Calculated properties

With r2SCAN meta-GGA, we obtain for NaAu5Ga3 in C2 a density of 10.47 g/cm³, a cohesive energy of 3.17 eV/atom and a states at Fermi level of 0.216 per eV per atom. With r2SCAN meta-GGA, we obtain for monoclinic NbNaTeS in P2₁/m, no. 11 a density of 5.10 g/cm³, an energy above competing phases of 107 meV/atom, a cohesive energy of 4.18 eV/atom and a states at Fermi level of 0.11 per eV per atom. With r2SCAN+rVV10, we obtain for monoclinic PaLaN₂Se in P2/m, no. 10 a density of 8.15 g/cm³ and a cohesive energy of 6.77 eV/atom. Calculations on cubic YCa₃Te₄ in Pm3̄m, no. 221 with DFT-LDA yield a density of 5.17 g/cm³ and a states at Fermi level of 0.22 per eV per atom.